- gaseous SbH2(OMe)⁺, doublet, cation of: dihydrido(methoxo)antimony: ωB97X-D3(BJ) net atomic charge of antimony in the Hirshfeld scheme 0.81 e, Hirshfeld charge on each terminal H atom bonded to the central Sb 0.05 e, total Hirshfeld charge of the OCH₃ ligand 0.08 e, spin population (Hirshfeld) of the antimony atom 0.57, Hirshfeld spin density on each terminal H of the central Sb atom 0.09, Hirshfeld spin population on the methoxy ligand 0.27
- amorphous indium gallium oxide with an atomic In:Ga ratio of 3:1, In atom (bonded to 6 O; 3.86 Å from the defect) at interstitial H (charge +1; as a hydroxyl; nearest metals In at 2.6 Å, In at 2.6 Å, Ga at 2.8 Å, In at 2.8 Å and In at 3.2 Å): HSE06 on r2SCAN geometries (remark: such values missed their lab check, which had only other elements; a learned potential made the glass; includes a lasting rearrangement of the glass; the sign means little, as η is near 1) indium-115 quadrupolar coupling C_Q -119 MHz
- gas-phase dissociative ionization e⁻ + Mo(O)MeCl → MoMeCl⁺ + O + 2 e⁻: CCSD(T)//ωB97X-D3(BJ) (remark: not checked against measurements; some of this molecule's thresholds have a large triples correction) 0 K thermochemical threshold energy 14.91 eV
- β-silicon nitride, point defect O<sub>N</sub>, ground-state structure at each charge state q: DD-r2SCAN (remark: a doubtful state; not checked against measurements) lowest principal value of the force dipole tensor at defect charge q = -1, Fermi level at the top of the valence band (positive when it dilates the crystal) -3.2 eV, P<sub>2</sub> (principal elastic dipole components ordered P<sub>1</sub> ≤ P<sub>2</sub> ≤ P<sub>3</sub>, positive = expansive), q = -1, E<sub>F</sub> = E<sub>VBM</sub> 0.9 eV, largest principal value of the elastic dipole tensor in charge state -1 with the Fermi level at the VBM (positive for lattice expansion) 10.3 eV
- amorphous indium zinc oxide with an atomic In:Zn ratio of 1:1, O atom (bonded to 1 In and 3 Zn; 2.44 Å from the defect) at interstitial H (charge -1; as H on metal; nearest metals Zn at 1.7 Å, In at 1.8 Å, Zn at 2.7 Å, Zn at 2.8 Å and Zn at 2.8 Å): LAK on r2SCAN geometries (remark: such values missed their lab check; a learned potential made the glass; usually not the lowest form at this charge) ¹⁷O quadrupolar coupling constant C_Q -3.06 MHz
- monoclinic gallium oxide, point defect Zn<sub>Ga</sub>, charge 0, spin 1/2, on the Ga site with 4 O at a mean 1.84 Å, about Cs symmetry, nucleus: Zn with 4 O at 1.89 to 2.02 Å, part of the defect, 2.02 Å from the atom with the most spin: HSE zinc-67 nuclear quadrupole coupling constant (NQCC) 27.4 MHz, EFG asymmetry (V<sub>xx</sub> − V<sub>yy</sub>)/V<sub>zz</sub> 0.26, site spin magnetisation (Voronoi-cell integration) 0.015 electrons, PAW-sphere s spin population of the atom -0.005 electrons, l = 1 component of the spin population in the atom's PAW sphere -0.005 electrons, N<sub>d</sub>↑ − N<sub>d</sub>↓ in the atom's PAW sphere 0.024 electrons
- copper (space group #225), Os_Cu at the unstable stacking fault along the 1/6[11-2] slip path on (111): r²SCAN QTAIM charge of Os in the site adjacent to the fault plane -0.42 e, shortest interatomic distance from Os at the site adjacent to the fault plane (closest site) 2.506 angstrom, Bader charge on Os in the bulk-like region far from the fault -0.42 e, shortest bond length of Os in the bulk-like region away from the fault 2.556 angstrom, V<sub>rel</sub> (far from the fault) 3.6 Å3
- TaRhGe (space group Pnma), r2SCAN structure, axes b < a < c: r2SCAN + Boltzmann transport with a constant mean free path (remark: this method missed its lab check; the mean Hall coefficient's sign depends on the scattering that is assumed; the bands' parts of the mean Hall coefficient nearly cancel, so unequal scattering could change even its sign) low-field Hall coefficient R<sub>0</sub> for H ∥ a at T = 295 K 25.3 ×10⁻¹⁰ m³/C, 295 K ordinary Hall coeff. (low field, B along b, − for electrons, + for holes) 21.5 ×10⁻¹⁰ m³/C, weak-field ordinary Hall constant at 295 K for a c-axis field (positive if hole-like) -5.43 ×10⁻¹⁰ m³/C, direction-averaged initial slope dρ_H/dB of the ordinary Hall resistivity at 295 K (negative if electron-like) 13.8 ×10⁻¹⁰ m³/C
- CO adsorbed on Mo/Si-terminated tetragonal MoSi2(110): RPBE//rev-vdW-DF2 (remark: the same calculation in rev-vdW-DF2 missed its lab check) binding energy to the surface (negative if bound) -1.62 eV, formation energy relative to CH<sub>4</sub>(g), H<sub>2</sub>O(g) and H<sub>2</sub>(g) 1.09 eV
- reaction in water in which the ClO⁻ anion oxidizes the Ge–H bond of the Ge cluster model GeH(GeH<sub>3</sub>)<sub>2</sub>-H, one-step oxidation, [etchant] = 1 M, 3 extra explicit H2O: r2SCAN-D4/SMD//B3LYP-D4 (remark: this method missed its lab check) G(reactant complex) − G(separated reactants) at 25 °C 30.5 kJ/mol, Gibbs energy of the transition state relative to the separated reactants (Ge-O forms, H-O forms, Ge-H breaks and O-Cl breaks, 25 °C) 75.6 kJ/mol, Gibbs free energy of the product complex relative to the separated reactants at 25 °C -312.5 kJ/mol
- the reaction Mo(NH2)F4* + H* → Mo(NH2)F3* + HF* on Mo/N-terminated β-Mo2N(001): rev-vdW-DF2 (remark: this method puts whole depositions too far uphill) reaction energy with each species adsorbed separately 1.16 eV
- a bilayer of WSSe (S-W-Se from the bottom) on WSSe (Se-W-S from the bottom) midway between AbA BcB and AbA CaC stacking, sites lettered from the bottom, anions in capitals, doped by two symmetric gates, carriers at 300 K, atoms held fixed: rev-vdW-DF2 (remark: not checked against measurements) electronic free energy relative to AbA BcB stacking at a hole density of 3×10¹³ cm⁻² 17.95 meV per unit cell, electronic free energy relative to AbA BcB stacking at a hole density of 1×10¹³ cm⁻² 17.27 meV per unit cell, electronic free energy relative to AbA BcB stacking at a hole density of 0.3×10¹³ cm⁻² 16.96 meV per unit cell, electronic free energy relative to AbA BcB stacking with no carriers 16.81 meV per unit cell, ΔF<sub>el</sub> relative to AbA BcB stacking (n<sub>e</sub> = 0.3×10¹³ cm⁻²) 16.83 meV per unit cell, ΔF<sub>el</sub> relative to AbA BcB stacking (n<sub>e</sub> = 1×10¹³ cm⁻²) 16.84 meV per unit cell
- Al(CH3CH(CH2)CH3)Cl2 adsorbed on Al-terminated Al3Ti(110): RPBE//rev-vdW-DF2 (remark: the same calculation in rev-vdW-DF2 missed its lab check) binding energy to the surface (negative if bound) -0.76 eV, formation energy ΔE<sub>f</sub> with respect to solid aluminum and gaseous CH<sub>4</sub>, HCl and H<sub>2</sub> 0.29 eV
- missing O atom with N added, near the boundary of amorphous HfO<sub>2</sub> on amorphous InGaZn<sub>4</sub>O<sub>7</sub>, depth in a-HfO<sub>2</sub> = 1.0 Å, relative to interface 1: HISS (remark: one site in one model; not checked against measurements) binding energy of N relative to a free N atom (positive if bound), charge state 0 before and after binding 5.29 eV
- gaseous Zr(iPr)Cl3⁺, doublet, cation of: trichloro(isopropyl)zirconium: ωB97X-D3(BJ) center–ligand internuclear distance R(Zr–C) 2.406 angstrom, min. Zr-Cl distance (centre to ligand) 2.276 angstrom, center-to-ligand d<sub>max</sub>(Zr–Cl) 2.288 angstrom, smallest ∠(C–Zr–Cl) 104 deg, θ<sub>max</sub>(C–Zr–Cl) 116 deg, smallest Cl–Zr–Cl bond angle 109 deg
- ruthenium aluminide (space group #221), point defect Mg<sub>Ru</sub>, chemical-potential range limited by precipitation of the pure elements or by vacancies forming spontaneously, without other compounds as competing phases: PBEsol on r2SCAN geometries (remark: not checked against measurements) solution energy of Mg under Ru-rich conditions, relative to bulk Mg 0.86 eV, solution energy of Mg under Al-rich conditions, relative to bulk Mg -0.40 eV
- the reaction H2* → 2 H* on Mo(110) precovered with 4.5 N(CH3)2 per nm², 1.12 nm² cell: RPBE//rev-vdW-DF2 (remark: it may split as it lands; the layer rearranges into a higher form than its reference, and a lower one may exist; no saddle, as the path falls straight to the products) E<sub>a</sub> along the proposed path (from the adsorbed reactant) 0.28 eV
- c-boron nitride, point defect La<sub>B</sub>: r²SCAN nearest-neighbor La-N distance (charge state +2) 1.87 angstrom, La off-site displacement, q = +2 0.32 angstrom, nearest-neighbor La-N distance (charge state +1) 1.95 angstrom, La off-site displacement, q = +1 0.19 angstrom, nearest-neighbor La-N distance (charge state 0) 2.02 angstrom, La off-site displacement, q = 0 0.02 angstrom
- Ru(CH3C(CH2)CC(CH2)CH3)(EtCp) adsorbed on Ru(10-11): RPBE//rev-vdW-DF2 (remark: the same calculation in rev-vdW-DF2 missed its lab check; some starts fell apart, so it may be short-lived) energy of formation from Ru(s), CH<sub>4</sub>(g) and H<sub>2</sub>(g) 15.08 eV
- clean monoclinic ZrO<sub>2</sub>(-111) slab, S atom (in SH; bonded to H, and to Zr of the surface) of reacted H2S (split into SH (on Zr) and H (on O)), at a coverage of 0.75/nm²: PBEsol ΔSCF on r2SCAN+rVV10 geometries (remark: not checked against measurements; other products may be lower) S 2p3/2 CLS relative to S coordinated to 2 H in an isolated H<sub>2</sub>S molecule -3.49 eV
- extra Ca atom in organosilicate glass (SiCOH) with one methyl group to three Si, electron chemical potential at midgap: r²SCAN (remark: not checked against measurements; the glass is a bond-switching model) energetically favoured charge state 2 e
- a-In–Ga–Zn–O with cation ratio In:Ga:Zn = 2:3:1, Ga atom (bonded to 4 O; 3.98 Å from the defect) at an O vacancy holding one H (charge +1; as H on metal; the missing O was bonded to 2 In, 1 Ga and 1 Zn; nearest metals Ga at 1.8 Å, In at 2.1 Å, Zn at 2.5 Å, In at 2.5 Å and In at 3.6 Å): r²SCAN (remark: such values missed their lab check; a learned potential made the glass) ⁷¹Ga quadrupolar coupling constant C_Q 12.5 MHz, electric-field-gradient (EFG) asymmetry η 0.46
- clean TiN(100) surface, ordered monolayer of the carboxylic acid C9H18O2 (R-COOH → RCOO* + ½ H2, R = octyl), molecular coverage 3.74 nm⁻², 1 per periodic cell: optB88-vdW on rev-vdW-DF2 geometries (remark: not checked against measurements; noisy by about 0.05 eV) φ (uncoated substrate) 3.20 eV
- amorphous SiO2 with 4.1 OH per nm², reaction O-H* + Ru(dmpd)2 → O-Ru(dmpd)* + Hdmpd (Ru(dmpd)2 = bis(2,4-dimethylpentadienyl)ruthenium) at a full inhibitor layer of bis(dimethylamino)dimethylsilane (bound by SiMe2(NMe2)2 + H* → SiC4H12N* + C2H7N; 2.1 per nm²), less one molecule per cell,, 1.45 nm² cell, gas at 10 Pa: transition-state theory on ωB97M-V//r2SCAN+rVV10 (remark: not checked against measurements; one patch of a glass that a learned potential made; the reference layer relaxed to a lower form; the slab has a lower form; with estimated vibrations) lg(r<sub>net</sub> / s⁻¹) per site, competing pathways excluded, T = 150 °C -7.4, lg(r<sub>net</sub> / s⁻¹) per site, competing pathways excluded, T = 250 °C -6.2, lg(r<sub>net</sub> / s⁻¹) per site, competing pathways excluded, T = 350 °C -5.4